InAl3P2Sb2 [P3m1, no. 156] by r²SCAN -> theoretical largest gap near EF 0.693 eV, theoretical energy gap between occupied and unoccupied states 0.693 eV
orthorhombic perovskite zinc metagermanate, Pt_Ge defect, 1 out of 8 by HSE -> theoretical largest gap near EF 3.467 eV, theoretical energy gap between occupied and unoccupied states 3.467 eV
Pb6S4SeTe [Cm], neutral S vacancy (site 2 of 4), 36-atom cell by B1WC -> theoretical largest gap near EF 1.303 eV, theoretical energy gap between occupied and unoccupied states 1.303 eV
Ga2TeS, Zn_Ga defect (next to 1 Ga, 1 S and 2 Te) in a sheet, 1 out of 16 by HSE -> theoretical largest gap near EF 1.120 eV, theoretical energy gap between occupied and unoccupied states 0.651 eV, M_tot per cell 1 μB, largest local spin magnetic moment μ_spin 0.117 μB
InGa3Al2Sb6 [C2, no. 5] by evGW0@r²SCAN -> theoretical largest gap near EF 1.208 eV, theoretical energy gap between occupied and unoccupied states 1.208 eV
BiSb5Se6Te3 [P1, no. 1], neutral V_Te defect (next to 1 Bi and 5 Sb), calculated in a cell of 30 atoms by PBEsol0 -> theoretical largest gap near EF 1.383 eV, theoretical energy gap between occupied and unoccupied states 1.383 eV
Be2SeTe [P-4m2] by HSE -> theoretical largest gap near EF 2.623 eV, theoretical energy gap between occupied and unoccupied states 2.623 eV
ZnSbI [C2/c] by MS-B86bl -> theoretical largest gap near EF 0.625 eV, theoretical energy gap between occupied and unoccupied states 0.625 eV